First-principles data

D022 tantalum trialuminide (I4/mmm), titanium at the aluminum position (Ti_Al) (site 1 of 2), 3.7% Ti
functional: HSE06
density of states within about 0.4 eV of the Fermi energy: 0.166 states/eV per atom

CaNi2In2 (I4/mmm)
functional: PBEsol
lowest zone-centre optic mode frequency (negative when imaginary): 100.1 cm⁻¹